| Formula | Symmetry | Functional | Remark | Formation energy [eV per atom] |
|---|---|---|---|---|
| Ru5Pt4 | I4/mmm | optB88-vdW | doubtful: it includes the strain energy of another functional's geometry | 0.00 |